First-principles data

- NiFe(10-10) surface (R-3m), 3.6 Å film: DFT (LDA) work function 4.67 eV
- MnP-type ZrTe(100) surface, 14.8 Å film: DFT-PBE work function 4.52 eV